First-principles data

With r²SCAN ΔSCF on r²SCAN+rVV10 geometries, we obtain for an O atom (in CO2; bonded to C; accepting an H bond from O) of reacted CO2 (inserted into a surface Si-O bond) on dried amorphous SiO2, with strained, exposed Si and 1.4 free OH per nm² (coverage 0.69 per nm²) (remark: its lab check passed, but had no case like this; one small patch, and a learned potential made the glass; the surface is metastable, as it has a lower form; other products may be lower) an O 1s core ionization energy (relative to the vacuum level of the surface with no adsorbate, calibrated using one experimental peak) of 538.04 eV, an O 1s BE shift from the substrate signal of -0.13 eV, an O 1s CLS in the initial-state approximation, relative to the substrate peak of -0.37 eV and a ΔBE_final(O 1s) vs. substrate peak of 0.24 eV.